Computed values

MoO2Cl2 + CH3SH → MoO2(CH3S)Cl + HCl (gas-phase protonolysis) was studied in ωB97X-D3(BJ), where its new Mo–S bond length in the first product equals 2.28 Å, its Mayer bond order of the new Mo-S bond in the first product equals 1.18, its Mo Hirshfeld charge (first product) equals 0.83 e, its H-Cl distance (new bond, second product) equals 1.28 Å and its Mayer bond order (MBO) of the newly formed H–Cl bond in the second product equals 0.99.